harmonic transition-state theory on optB88-vdW//rev-vdW-DF2 predicts that cyclo[C(C(C)(CH₃))CHCHC(CH₃)CHCH]_ad + O_ad → cyclo[C(C(C)(CH₃))CHCHC(CH₂)CHCH]_ad + OH_ad on the (0001) surface of Ru (remark: the same calculation in rev-vdW-DF2 missed its lab check on barriers) has a log10 k_fwd (s⁻¹ per site, unit coverages) at 200 °C of -3.7, a log10 k_fwd (s⁻¹ per site, unit coverages) at 300 °C of -0.8, a log10 k_fwd (s⁻¹ per site, unit coverages) at 400 °C of 1.3 and a log10(k_rev/s⁻¹) at 300 °C, per site at unit coverages of 3.2.
harmonic transition-state theory on optB88-vdW//rev-vdW-DF2 predicts that the reaction Ir(CH2CHCHCH2)(Cp)* + H* → Ir(CH2CHCHCH2)* + CpH* on Ir(111) (remark: the same calculation in rev-vdW-DF2 missed its lab check on barriers; the path may rise further; only an estimate, as no saddle converged) has a log10 k_fwd (s⁻¹ per site, unit coverages) at 200 °C of 2.0, a log10 k_fwd (s⁻¹ per site, unit coverages) at 300 °C of 4.0, a log10 k_fwd (s⁻¹ per site, unit coverages) at 400 °C of 5.5 and a log10(k_rev/s⁻¹) at 300 °C, per site at unit coverages of -17.1.
harmonic transition-state theory on r2SCAN+rVV10//rev-vdW-DF2 gives H loss from cyclo[C(CH₂)CHCHCHCH]* to the surface, giving cyclo[C(CH)CHCHCHCH]* + H*, on Rh(111) (remark: the same calculation in rev-vdW-DF2 missed its lab check on barriers; the slab's lower magnetic state isn't used) a log10 of the forward rate constant in s⁻¹ at 200 °C of 4.2, a log10 of the forward rate constant in s⁻¹ at 300 °C of 5.7, a log10 of the forward rate constant in s⁻¹ at 400 °C of 6.8, a log10(k_rev/s⁻¹) at 300 °C, per site at unit coverages of 8.4 and a log10 of the reactive sticking probability at 300 °C of 0.0.
harmonic transition-state theory on r2SCAN+rVV10//rev-vdW-DF2 predicts that the reaction MoCp2* + H* → Mo(Cp)* + CpH* on Mo(110) (remark: the same calculation in rev-vdW-DF2 missed its lab check on barriers; the saddle is only one stage's, and another may be higher; DFT didn't follow the whole path) has a log10 k_fwd (s⁻¹ per site, unit coverages) at 200 °C of -7.5, a log10 k_fwd (s⁻¹ per site, unit coverages) at 300 °C of -3.9, a log10 k_fwd (s⁻¹ per site, unit coverages) at 400 °C of -1.5 and a log10(k_rev/s⁻¹) at 300 °C, per site at unit coverages of 2.7.
harmonic transition-state theory on r2SCAN+rVV10//rev-vdW-DF2 gives the surface reaction Al(Me-amd)Cl₂(ads) → Al(Me-amd)Cl(ads) + Cl(ads) on IrAl(110) with Al/Ir termination (Me-amd: N,N'-dimethylacetamidinate) (remark: the same calculation in rev-vdW-DF2 missed its lab check on barriers) a log10 of the forward rate constant in s⁻¹ at 200 °C of 10.4, a log10 of the forward rate constant in s⁻¹ at 300 °C of 11.0, a log10 of the forward rate constant in s⁻¹ at 400 °C of 11.4, a log10(k_rev/s⁻¹) at 300 °C, per site at unit coverages of 10.5 and a log10 of the reactive sticking probability at 300 °C of 0.0.
harmonic transition-state theory on r2SCAN+rVV10//rev-vdW-DF2 predicts that SiHN(CH₃)₂* → N(CH₃)₂* + SiH* on hex. MoSi₂(101̄1) (Si-term.) (remark: the same calculation in rev-vdW-DF2 missed its lab check on barriers) has a log10 of the forward rate constant in s⁻¹ at 200 °C of 7.6, a log10 of the forward rate constant in s⁻¹ at 300 °C of 8.6, a log10 of the forward rate constant in s⁻¹ at 400 °C of 9.4 and a log10(k_rev/s⁻¹) at 300 °C, per site at unit coverages of 6.9.
harmonic transition-state theory on RPBE//rev-vdW-DF2 predicts that the surface reaction MoO₂(NH₂)Br(ads) → MoO₂(NH₂)(ads) + Br(ads) on the Mo/N-terminated (001) plane of β-Mo₂N has a log10 of the forward rate constant in s⁻¹ at 200 °C of 10.0, a log10 of the forward rate constant in s⁻¹ at 300 °C of 10.5, a log10 of the forward rate constant in s⁻¹ at 400 °C of 10.9 and a log10(k_rev/s⁻¹) at 300 °C, per site at unit coverages of 12.0.
harmonic transition-state theory on r2SCAN+rVV10//rev-vdW-DF2 predicts that the surface step CH₂CC* + O* → CHCC* + OH* on the (110) face of tungsten (remark: the same calculation in rev-vdW-DF2 missed its lab check on barriers) has a log10 k_fwd (s⁻¹ per site, unit coverages) at 200 °C of -5.1, a log10 k_fwd (s⁻¹ per site, unit coverages) at 300 °C of -2.0, a log10 k_fwd (s⁻¹ per site, unit coverages) at 400 °C of 0.2 and a log10(k_rev/s⁻¹) at 300 °C, per site at unit coverages of 6.0.
harmonic transition-state theory on optB88-vdW//rev-vdW-DF2 gives CH₃CHCH₂* decomposition to CH₃CHCH* + H* on the Si termination of C49-TiSi₂(021) in the a < c < b cell setting (remark: the same calculation in rev-vdW-DF2 missed its lab check on barriers; the barrier may be too low, as DFT didn't follow the whole path) a log10 of the forward rate constant in s⁻¹ at 200 °C of 4.7, a log10 of the forward rate constant in s⁻¹ at 300 °C of 6.1, a log10 of the forward rate constant in s⁻¹ at 400 °C of 7.1, a log10(k_rev/s⁻¹) at 300 °C, per site at unit coverages of 3.2 and a log10 of the reactive sticking probability at 300 °C of -2.5.